First-principles data

The reaction Ga(HCOO)* + F* + HCOOH(g) → Ga(HCOO)2* + HF(g) at a top Ga atom (originally bonded to 5 F) on fivefold-coordinated site on GaF3(01-12) (2.01 nm² supercell) was studied in RPBE//r2SCAN+rVV10 (remark: not checked against measurements; a state may be metastable), where its reaction energy of the ligand's uptake equals 0.48 eV.
Within r2SCAN ΔSCF, an O atom (neighbours Ga at 1.82 Å (which has 4 O), Ga at 1.94 Å (3 O), Ga at 1.96 Å (5 O); 2.8 Å from the defect) at an O vacancy (charge 0; the missing O was bonded to 3 Ga; nearest metals Ga at 1.5 Å, Ga at 1.7 Å, Ga at 2.7 Å, Zn at 3.1 Å and Zn at 3.2 Å) in amorphous Ga-Zn oxide (Ga:Zn = 1:1) (remark: not checked against measurements; a learned potential made the glass) is found to have a core-level O 1s binding-energy shift (relative to its element's mean in the defect-free film) of 0.13 eV.
Antisite disorder in Al3Li (Pm-3m) (long-range order parameter 0.00, where 1 is ordered and 0 random, atoms at rest, averaged over directions) was studied in PBEsol + Kubo-Greenwood (remark: not checked against measurements), where its residual resistivity equals 26.3 μΩ cm.
half-Heusler BiNiMg was studied in r2SCAN (VASP) (remark: not checked against measurements), where its ballistic conductance per area (across the (001) plane) equals 0.668 ×10¹⁵ S/m², its ballistic conductance per area (across the (110) plane) equals 0.658 ×10¹⁵ S/m², its ballistic conductance per area (across the (111) plane) equals 0.682 ×10¹⁵ S/m² and its ballistic conductance per area (mean over all planes) equals 0.669 ×10¹⁵ S/m².
Within optB88-vdW//rev-vdW-DF2, the reaction Ti(N(CH3)2)2(NH3)Cl2* → Ti(N(CH3)2)2(HCl)(NH2)Cl* on N/Ti-terminated TiN(100) (remark: the same calculation in rev-vdW-DF2 missed its lab check; probably too high; no saddle, and the path may rise further) is found to have an energy of the proposed path's top above the adsorbed reactant of 3.02 eV.
Within LAK on r2SCAN geometries, a Ga atom (bonded to 5 O; 2.65 Å from the defect) at interstitial H (charge -1; as a hydroxyl; nearest metals Zn at 2.2 Å, Ga at 2.5 Å, Ga at 2.7 Å, In at 2.8 Å and Ga at 3.0 Å) in amorphous multicomponent oxide with In, Ga and Zn cations in a mole ratio of 1:3:2 (remark: such values missed their lab check; a learned potential made the glass; it may ionize in a larger cell; metals trap two of the electrons, and in HSE06 such forms are almost never as stable as charge +1; includes a lasting rearrangement of the glass) is found to have a quadrupole coupling C_Q of ⁷¹Ga of 22.9 MHz.
Cl substituting for C in 4H-SiC (4H, hex. C site, net charge +3, 1E+20 defects/cc, excl. free-carrier scattering) was studied in PBEsol (partly with r2SCAN force constants) + T-matrix and Boltzmann transport (remark: the same calculation in r2SCAN missed its lab check on dopants that give free carriers; from a small supercell, whose images affect the defect strongly), where its mean phonon-defect scattering rate from the mass change alone (2 THz) equals 0.060 ns⁻¹, its mean phonon-defect scattering rate from the mass change alone (3 THz) equals 0.33 ns⁻¹, its mean phonon-defect scattering rate from the mass change alone (4 THz) equals 1.2 ns⁻¹, its mean phonon-defect scattering rate from the mass change alone (6 THz) equals 11 ns⁻¹, its mean phonon-defect scattering rate from the mass change alone (8 THz) equals 48 ns⁻¹ and its mean phonon-defect scattering rate from the mass change alone (12 THz) equals 21 ns⁻¹.
Within CCSD(T)//PBE0-D3(BJ), the gas-phase reaction AlH2F → AlHF + H (remark: not checked against measurements) is found to have a bond dissociation enthalpy at 298 K of 355.8 kJ/mol.
Within optB88-vdW//rev-vdW-DF2, N₂H₄ adsorbed on the Ru(0001) surface (remark: the same calculation in rev-vdW-DF2 missed its lab check) is found to have an adsorption energy (negative if bound) of -1.68 eV and a formation energy (against NH3(g) and H2(g)) of 0.21 eV.
the reaction Ni(EtCp)2(g) + 3 Al(N(CH3)2)3(g) → NiAl3(s) + 2 cyclo[C(CHCH3)CHCHCHCH](g) + 9 CH3NCH2(g) + 11/2 H2(g) was studied in rev-vdW-DF2 (remark: this method missed its lab check, putting depositions too far uphill), where its electronic reaction energy equals 12.81 eV, its reaction free energy with each gas at 1 bar (200 °C) equals 2.01 eV, its reaction free energy with each gas at 1 bar (300 °C) equals 0.14 eV and its reaction free energy with each gas at 1 bar (400 °C) equals -1.73 eV.
Within r²SCAN, a free-standing [110] nanowire (d = 0.47 nm) of MoSi2 (No. 139) (6 atoms/cell, cell formula Mo2Si4) (remark: partly reconstructed from the ideal cut; magnetic here, unlike the bulk, perhaps spuriously; functionals differ widely on its moments; its moments gain little, and may vanish with more k-points) is found to have a largest atomic magnetic moment of 0.54 μB, a lowest atomic magnetic moment (negative if opposed to the largest) of -0.54 μB and a net sum of the atomic magnetic moments (per 6-atom cell) of 0.00 μB.
Within rev-vdW-DF2, Ga substituting for one Si atom at a depth of 0.6 Å in Co/Si-terminated CoSi(100) is found to have a height of Ga above the clean surface's top atoms of -0.41 Å, a displacement of Ga from the lattice site of 0.25 Å, a distance from Ga to the nearest Co of 2.32 Å, a distance from Ga to the nearest Si of 2.66 Å, a Bader charge of Ga of 0.35 e and a largest displacement of a host atom of 0.14 Å.
Within scalar-relativistic LDA, the As + Lu system (two neutral atoms in free space) (spin treatment: unrestricted, state: lowest found) (remark: unlike r2SCAN's) is found to have a net number of unpaired spins (1.2 Å apart) of 0.00.
Within PBEsol ΔSCF on r2SCAN+rVV10 geometries, a C atom (bonded to 2 H and 2 C; one of 2 alike) of intact adsorbed (benzene)(1,3-cyclohexadiene)ruthenium on bare Mo(110) (coverage 0.89 per nm²) (remark: not checked against measurements; partly dissociated, with a bond stretched by over 18%; the hole is probably overscreened in this small cell; a charge-transfer final state, so the main line may lie higher) is found to have a core-level C 1s binding-energy shift (relative to C bonded to 2 H and 2 C in gaseous Ru(C6H6)(chd), after adding the adsorbate-free surface's work function) of 0.40 eV.
H⁺ fragment ion production via e⁻ + PH2(SiH3) → PH(SiH3) + H⁺ + 2e⁻ in the gas phase was studied in PBE0-D3(BJ)//ωB97X-D3(BJ) (remark: not checked against measurements), where its thermochemical threshold energy at 0 K equals 16.97 eV.
Within optB88-vdW//rev-vdW-DF2, the reaction 3 Mo(CO)6(g) + 2 SiHCl3(g) → Mo3Si(s) + SiCl4(g) + 18 CO(g) + 2 HCl(g) (remark: this method missed its lab check, putting depositions too far uphill) is found to have an electronic reaction energy of 15.73 eV, a reaction free energy with each gas at 1 bar (200 °C) of 3.94 eV, a reaction free energy with each gas at 1 bar (300 °C) of 1.70 eV and a reaction free energy with each gas at 1 bar (400 °C) of -0.51 eV.
Within r2SCAN+rVV10, the reaction Si2H6(g) + H* → Si2H5* + H2(g) (exchange with a surface group; the molecule's Si atom gives one of its own H atoms to the leaving group, and takes the surface's) at a surface Ge atom next to Ge on H-covered Si(001)-2×1 (2.36 nm² cell) is found to have a Si-Ge distance at the transition state (a bond that the reaction forms) of 3.78 Å, a Si-H distance at the transition state (a bond that the reaction forms) of 2.68 Å, a H-H distance at the transition state (a bond that the reaction forms) of 1.09 Å, a Si-H distance at the transition state (a bond that the reaction breaks, shorter of two) of 1.55 Å, a Si-H distance at the transition state (a bond that the reaction breaks, longer of two) of 1.65 Å and a Ge-H distance at the transition state (a bond that the reaction breaks) of 1.54 Å.
Within HSE06-D3(BJ)//r2SCAN+rVV10, the reaction SiH2(g) → SiH2* (addition to dangling bonds; the Si atom bridges the two sites) at neighbouring atoms of two dimers in one row (bare Ge and bare Ge) on 2×1-reconstructed clean Ge(001) (2.56 nm² supercell) (remark: not checked against measurements; a structure isn't fully relaxed) is found to have a reaction energy (from the separated reactants to the product) of -3.01 eV.
Within ωB97X-D3(BJ), gaseous SiH3OO (name: silylperoxyl radical) is found to have a Si-H bond length of 1.475 Å, a Si-O bond length of 1.721 Å and a O-O distance of 1.329 Å.
ZrHfO4 (No. 7) (polar orthorhombic phase, Hf and Zr in alternate (001) planes, atom: O with 2 Zr at 2.04 to 2.16 Å and 1 Hf at 2.13 Å) was studied in r2SCAN ΔSCF (remark: such values missed their lab check), where its core-level O 1s binding-energy shift (relative to the mean over O's sites in the perfect crystal) equals -0.22 eV.
Within HSE06 on r2SCAN geometries, an O atom (bonded to 1 In and 3 Zn; 3.90 Å from the defect) at an O vacancy (charge +2; the missing O was bonded to 1 Ga and 3 Zn; nearest metals Ga at 2.3 Å, Zn at 2.6 Å, Zn at 3.1 Å, Zn at 3.5 Å and Ga at 3.6 Å) in amorphous InGaZnO4 of low density (5.53 g/cm³) (remark: such values missed their lab check; a learned potential made the glass; the sign means little, as η is near 1) is found to have a quadrupole coupling C_Q of ¹⁷O of 3.41 MHz.
silicon solute at the Σ3[1-10](112) symmetrical tilt grain boundary in body-centered cubic tungsten (solute concentration at the boundary of 1 atom/0.74 nm²) was studied in GGA-PBEsol (remark: only its sign in r2SCAN was checked against measurements), where its Rice-Wang change in the work of separation per solute atom (negative if embrittling) (solute at its most stable site on either fracture surface) equals -1.66 eV.
An O atom (bonded to 1 In and 3 Ga at 1.87 to 2.16 Å) in amorphous multicomponent oxide with In, Ga and Zn cations in a mole ratio of 1:2:1 (undefected host, quenched structure no. 1) was studied in r2SCAN with semicore states (remark: such values missed their lab check; a learned potential made the glass), where its quadrupole coupling C_Q of ¹⁷O equals 2.66 MHz.
The reaction SiH4 → SiH3* + H* on amorphous HfO2 with 6.7 OH per nm² (1.19 nm² cell, gas at 10 Pa) was studied in transition-state theory on ωB97M-V//r2SCAN+rVV10 (remark: r2SCAN+rVV10 missed its lab check on sticking probabilities; a higher saddle may lie on the way; one patch of a glass that a learned potential made; other bonds change too; the saddle covers only part of the step; with estimated vibrations), where its log10 of the rate constant of the reaction from the adsorbed state in s⁻¹ (250 °C) equals 2.2.
Within ωB97M-V//ωB97X-D3(BJ), the gas-phase dissociative electron attachment e⁻ + WF5(OiPr) → WF5⁻ + OiPr (remark: not checked against measurements) is found to have a thermochemical threshold energy at 0 K of 1.52 eV.
Within transition-state theory on r2SCAN+rVV10, the reaction C6H4N3* + H2O → benzotriazole + OH* at a full inhibitor layer of benzotriazole (bound by benzotriazole + OH* → C6H4N3* + H2O; 2.1 per nm²) on a-SiO2 slab with 4.1 surface OH per nm² (1.45 nm² supercell, gas pressure 10 Pa) (remark: this method missed its lab check on layers' densities and losses; one patch of a glass that a learned potential made; the slab has a lower form) is found to have a Arrhenius activation energy of desorption of the gaseous product (250 °C) of 0.66 eV, a log10 of the prefactor of desorption of the gaseous product in s⁻¹ (250 °C) of 16.9 and a log10 of the rate constant of desorption of the gaseous product in s⁻¹ (250 °C) of 10.5.
The (3 3 -1) face of AlRu (No. 221) (miscut from (110), not reconstructed, energetically preferred edge in PBEsol at the middle of the chemical potential range, most undercoordinated atom aluminum with 7 neighbors, 0.5 Al atoms per period above the bulk-plus-terrace count) was studied in GGA-PBEsol (remark: not checked against measurements), where its work function equals 4.70 eV.
Within scalar-relativistic MP2, the Ga + Re system (two neutral atoms in free space) (lowest state found, referenced to the free atoms) (remark: not checked against measurements; lacks spin-orbit coupling, which matters here) is found to have an interaction energy (1 Å apart) of 174.1 eV, an interaction energy (1.1 Å apart) of 109.7 eV, an interaction energy (1.2 Å apart) of 70.14 eV, an interaction energy (1.3 Å apart) of 45.54 eV, an interaction energy (1.5 Å apart) of 18.49 eV and an interaction energy (1.6 Å apart) of 11.37 eV.
Within r²SCAN, interfacial F at coincident Mo(110)/3C-SiC(111) (Si-terminated) (one solute atom per 0.84 nm², with SiC strained 2.3% and 0.2% to fit a 6:5 surface-cell match at 19.5° rotation) (remark: not checked against measurements; an idealized interface, with no sites tried inside the SiC) is found to have a free-surface segregation energy from a substitutional site in bulk Mo (negative if bound) (solute on the Mo fracture surface) of -5.99 eV.
1/6[11-2](111) slip in Pb (No. 225) was studied in r²SCAN, where its slip vector length equals 2.039 Å.
The reaction Al(CH3)3(g) + NH2* → NH(Al(CH3)2)* + CH4(g) (exchange with a surface group; the two bonds swap partners) at a surface In atom on H-passivated InN(0001), except at the reaction site (3/4 ML H, with an H-terminated In neighbour, 1.30 nm² supercell) was studied in transition-state theory on r2SCAN+rVV10 (remark: not checked against measurements; other bonds change too; the surface rearranged as it relaxed), where its log10 of the rate of crossing the barrier in s⁻¹ (from the gas at 1 Torr, per free site, 400 °C) equals 2.2, its log10 of the rate of crossing the barrier in s⁻¹ (from the gas at 1 Torr, per free site, 550 °C) equals 1.9 and its log10 of the rate of crossing the barrier in s⁻¹ (from the gas at 1 Torr, per free site, 700 °C) equals 1.7.
the reaction SiHOC(CH3)(CHC(CH3)(O))* → acac* + SiH* on Ni(111) (acac: acetylacetonate) was studied in RPBE//rev-vdW-DF2, where its activation barrier from the adsorbed reactant equals 0.71 eV.